MoOBr* → MoO* + Br* on the Si-terminated Mo₅Si₃(110) surface
functional: rev-vdW-DF2
remark: the barrier may be too low, as DFT didn't follow the whole path
transition-state Mo–Br bond length for the bond being broken: 3.51 angstrom
rigid-slab imaginary frequency at the first-order saddle point, given as a positive number: 50 cm⁻¹
Bader charge on the adsorbate in the transition state (net): -0.21 e
ZPE difference between transition state and initial state: 0.00 eV

surface reaction MoBr₄* + SiCl₃* → MoBr₃* + SiBrCl₃* on the Si-terminated (101̄1) surface of hexagonal MoSi₂
functional: rev-vdW-DF2
remark: the surface itself rearranges
transition-state Mo–Br bond length for the bond being broken: 2.59 angstrom
TS Br···Si distance (bond formation): 2.55 angstrom
rigid-slab imaginary frequency at the first-order saddle point, given as a positive number: 62 cm⁻¹
Bader charge on the adsorbate in the transition state (net): -1.03 e
ZPE difference between transition state and initial state: -0.02 eV